Simulation summary

formula & space group & system & functional & result \\
\hline
magnesium phosphide (MgP$_4$) & P2$_1$/c, no. 14 & gap: HSE06, wavelength: 589, thickness: 500 & r²SCAN with independent particles and HSE06's gap & spread of the absorption onset energy E$_{onset}$ between polarisations 0.68 eV; α(589 nm) 2.35 per μm; maximum theoretical power conversion efficiency (PCE) of a solar absorber layer 500 nm thick 19.3 %; independent-particle electronic dielectric constant 9.13 \\
calcium lutetium oxide (CaLu$_2$O$_4$) & Cmcm, no. 63 & gap: own, wavelength: 589, thickness: 500 & r²SCAN with independent particles and PBE0's gap & spread of the absorption onset energy E$_{onset}$ between polarisations 0.08 eV; α(589 nm) 0.00 per μm; maximum theoretical power conversion efficiency (PCE) of a solar absorber layer 500 nm thick 0.0 %; independent-particle electronic dielectric constant 3.57; Abbe coefficient 55.0 \\
calcite-type VBO3 & R-3c & - & r²SCAN+U with independent particles and r²SCAN+U's gap & spread of the absorption onset energy E$_{onset}$ between polarisations 0.17 eV; independent-particle electronic dielectric constant 4.66; α(589 nm) 14.11 per μm; maximum theoretical power conversion efficiency (PCE) of a solar absorber layer 50 nm thick 6.7 % \\
indium gallium selenide (InGaSe$_3$) & P6$_1$, no. 169 & - & r²SCAN+rVV10 with independent particles and HSE06's gap & spread of the absorption onset energy E$_{onset}$ between polarisations 0.08 eV; independent-particle electronic dielectric constant 6.92; maximum theoretical power conversion efficiency (PCE) of a solar absorber layer 500 nm thick 13.3 %; α(589 nm) 0.00 per μm \\